- AuAs4 in P21/c: r2SCAN energy of formation 0.0 eV/atom
- NiPt4Ta in Cmmm: r2SCAN energy of formation -0.6 eV/atom
- Nb4PdTa4 in I4/mmm: r2SCAN energy of formation -0.1 eV/atom
- Ni3Se4 in R-3m: r2SCAN+rVV10 energy of formation -0.3 eV/atom
- Bi2CaMg in I4/mmm: r2SCAN+rVV10 energy of formation -0.6 eV/atom
- NiSi3Sr in I4mm: r2SCAN energy of formation -0.4 eV/atom
- Al7Ga12Zn in R-3: r2SCAN energy of formation 0.1 eV/atom
- Ag5Ca3 in P-62m: r2SCAN energy of formation -0.3 eV/atom